Compound	Symmetry	Theory	Remark	Result
CaZrO3(001) covered by RuAl(110)	-	r2SCAN+rVV10 with HSE06 band edges	-	n-type Schottky barrier 2.01 eV
R-3m Sr2NBr(10-11) on P63/mmc MoTe2(0001), fit 2	-	r2SCAN+rVV10	-	ideal work of separation 0.288 J m-2; smallest cross-interface atomic separation 3.40 Å; interface dipole Δ -0.730 eV
R-3m RbLuSe2(10-14) on R-3c Al2O3(0001), fit 2	-	r2SCAN+rVV10	-	ideal work of separation 1.18 J m-2; smallest cross-interface atomic separation 2.40 Å; interface dipole Δ -0.363 eV
La5Si3	P63/mcm	r2SCAN	-	total magnetic moment per atom 0.30 Bohr magnetons per atom
Fm-3m Al(111) on I4/mcm Ba3SiO5(001), fit 3	-	r2SCAN+rVV10	this method failed a lab check: work of separation	ideal work of separation 1.08 J m-2
Ag(100) grown on PrOBr(001)	-	r2SCAN+rVV10	this method failed a lab check: work of separation	ideal work of separation 0.378 J m-2
SrCaAl4	F-43m	r2SCAN	-	shear modulus G 42 GPa; tensile modulus 100 GPa
TaB2(10-12) grown on TiC(100)	-	r2SCAN+rVV10	-	ideal work of separation 3.89 J m-2; smallest cross-interface atomic separation 1.68 Å; contact potential difference V_CPD -0.502 eV
F-43m BN(100) on Fm-3m CaO(100), fit 2	-	r2SCAN+rVV10 with HSE06 band edges	-	barrier height for holes going from BN to CaO 1.91 eV; barrier height for electrons going from CaO to BN 2.39 eV
CoSi(110)/Te(10-10)	-	r2SCAN+rVV10 with HSE06 band edges	this method failed a lab check: a barrier's change between two metals on one substrate	n-type Schottky barrier 0.552 eV; p-type Schottky barrier -0.140 eV
R-3c Zr3O(0001) on P-3m1 MgCl2(0001)	-	r2SCAN+rVV10 with HSE06 band edges	this method failed a lab check: a barrier's change between two metals on one substrate	n-type Schottky barrier 1.68 eV; p-type Schottky barrier 5.33 eV
SiTe2(01-11)/CdP2(100)	-	r2SCAN+rVV10 with HSE06 band edges	this method failed a lab check: a barrier's change between two metals on one substrate	n-type Schottky barrier 1.75 eV; p-type Schottky barrier 0.369 eV
AuZn(111) grown on BaMg2As2(0001)	-	r2SCAN+rVV10	-	smallest cross-interface atomic separation 2.56 Å; interface dipole Δ 1.12 eV
P-6m2 WC(10-10) on F-43m CdSe(100)	-	r2SCAN+rVV10	this method failed a lab check: work of separation	ideal work of separation 1.20 J m-2
Ni3Sn4(001)/tetragonal HfO2(100)	-	r2SCAN+rVV10 with HSE06 band edges	this method failed a lab check: a barrier's change between two metals on one substrate	n-type Schottky barrier 2.58 eV; p-type Schottky barrier 3.72 eV
Ti-ended Ti2AlC(0001) covered by K(110)	-	r2SCAN+rVV10	-	ideal work of separation 1.06 J m-2; work of adhesion (lesser of the work of separation and twice the metal surface energy) 0.265 J m-2; contact angle 0 deg; interfacial spacing d 3.35 Å